Q: What does rev-vdW-DF2//r2SCAN+rVV10 give for the reaction S(g) → S(surface) on Si(100) slab with S surface coverage of 0.8 atoms per square nanometre, built from the bare p(2×2) surface with buckled dimers (surface unit cell of 1.18 nm²) (remark: r2SCAN+rVV10 missed its lab check on metals)?
A: The mean reaction energy between zero coverage and this coverage is -4.81 eV.